Simulation summary

| Crystal | Symmetry | Case | Functional | Remark | Result |
|---|---|---|---|---|---|
| bütschliite K2CaC2O6 | - | holes | HSE06+SOC | - | thermopower at room temperature for a doping level of 1e+18 cm⁻³ 638 μV K⁻¹; thermopower at room temperature for a doping level of 1e+19 cm⁻³ 440 μV K⁻¹; thermopower at room temperature for a doping level of 1e+20 cm⁻³ 247 μV K⁻¹; thermopower at room temperature for a doping level of 1e+21 cm⁻³ 89 μV K⁻¹ |
| elpasolite AlLiNa2H6 | - | - | DFT (r2SCAN) | has imaginary modes | ε∞ 3.32; refractive index n 1.82; linear birefringence 0.000; electronic zero-frequency reflectivity R(0) 0.085; αel 10.1 Å³ per formula unit; wavenumber of the highest-lying longitudinal polar phonon 1591 cm-1 |
| TiGeO4 | I-4m2 | holes | r2SCAN+SOC | - | maximum power factor per unit relaxation time (PF/τ) at room temperature 10 ×10¹⁰ W/(m K² s); maximum power factor per unit relaxation time (PF/τ) at 600 K 30 ×10¹⁰ W/(m K² s); maximum power factor per unit relaxation time (PF/τ) at 900 K 47 ×10¹⁰ W/(m K² s) |
| CaMg5S6 | C2/m | - | DFT (r2SCAN) | - | Mg–S nearest-neighbor distance 2.54 angstrom; Ca–S nearest-neighbor distance 2.74 angstrom |
| chalcopyrite CuBS2 | - | holes | r2SCAN+SOC | - | thermopower at 900 K for a doping level of 1e+18 cm⁻³ 789 μV K⁻¹; thermopower at 900 K for a doping level of 1e+19 cm⁻³ 591 μV K⁻¹; thermopower at 900 K for a doping level of 1e+20 cm⁻³ 395 μV K⁻¹; thermopower at 900 K for a doping level of 1e+21 cm⁻³ 211 μV K⁻¹ |
| MgSrGe2O6 | C2/c, #15 | at 600 K | DFT (r2SCAN) | - | 50% thermal conductivity accumulation frequency at 100 nm grain size 72 cm-1; 90% thermal conductivity accumulation frequency at 100 nm grain size 299 cm-1 |
| SnZnAsP | I2_12_12_1, #24 | - | r2SCAN+SOC | The undoped crystal's own electrons and holes change the coefficient by 10 μV/K or more up to 10¹⁸ per cm³ at 900 K, and the second set's often at heavier doping and lower temperature too. Those values hang on the gap, and on giving electrons and holes the same relaxation time. r2SCAN usually makes a gap too narrow. HSE06 gives these bands a gap of 1.13 eV | intrinsic Saa(600 K) -408 μV K⁻¹; intrinsic Saa(900 K) -260 μV K⁻¹; Seebeck coefficient Sb of the undoped material at 600 K -404 μV K⁻¹; Seebeck coefficient Sb of the undoped material at 900 K -255 μV K⁻¹; Seebeck coefficient Sc of the undoped material at 600 K -405 μV K⁻¹; Seebeck coefficient Sc of the undoped material at 900 K -252 μV K⁻¹ |
| Ca3Cu3As4O16 | P2_1/c, #14 | - | hybrid DFT (HSE06) | - | ε∞ 3.12; refractive index n 1.77; linear birefringence 0.072; electronic zero-frequency reflectivity R(0) 0.077; αel 33.9 Å³ per formula unit |
| Nb2NdCsO7 | P4/mmm, #123 | - | DFT (r2SCAN) | has imaginary modes | maximum imaginary frequency in the phonon spectrum (given as negative) -164 cm-1; maximum phonon frequency 929 cm-1 |
| CoFe3 | P4/mmm, #123 | - | DFT (r2SCAN) | - | rms vibrational amplitude of iron along a single axis at T = 298 K 0.060 angstrom; rms vibrational amplitude of cobalt along a single axis at T = 298 K 0.059 angstrom |
| NaNiIO6 | P312 | at 600 K | DFT (r2SCAN) | - | lattice thermal conductivity κL of an individual 100 nm crystallite along the a axis 6.7 W/m·K; b-axis lattice thermal conductivity of a single 100 nm grain 6.7 W/m·K; lattice contribution to the thermal conductivity along c within one grain of size 100 nm 0.71 W/m·K |
| AlRhRuTi | F-43m, #216 | - | DFT (r2SCAN) | without LO-TO splitting | highest optical phonon frequency at Γ 324 cm-1 |